| crystal | space group | theory | average volume per atom [Å³ per atom] |
|---|---|---|---|
| BaCrSi$_2$O$_6$ | I4/mmm, no. 139 | r²SCAN+rVV10 | 14.0 |